Calculated properties

Be2CuBS4 (Pmn2_1), Ni_Cu defect / the study of a defect (r2SCAN, along one configuration coordinate) / acceptor-related photoluminescence bandwidth (room temperature): 0.30 eV / HR factor of the defect: 4.5
AgLi2I3 (Cmc2_1), Te_I defect / the study of a defect (r2SCAN+rVV10, along one configuration coordinate) / acceptor-related photoluminescence bandwidth (room temperature): 0.35 eV / HR factor of the defect: 16.7
In2BeS4 (I-4), Zn_In defect / the study of a defect (r2SCAN, along one configuration coordinate) / acceptor-related photoluminescence bandwidth (room temperature): 0.48 eV / HR factor of the defect: 23.7
ZnCdMgS3 (Cc), P_S defect / the study of a defect (r2SCAN+rVV10, along one configuration coordinate) / acceptor-related photoluminescence bandwidth (room temperature): 0.40 eV / HR factor of the defect: 15.3